Simulation summary

Crystal & Case & Functional & Remark & Coating-induced spin moment change of the ferromagnetic slab [μB per molecule] \\
\hline
bare Ni(111) & ordered monolayer of the thiol C10H5F17S (R-SH → RS* + ½ H2, R = 1H,1H,2H,2H-perfluorodecyl), 2.4 molecules per nm², 1 per cell & rev-vdW-DF2 & not checked against measurements; uncertain by about 0.2 μB & -0.7 \\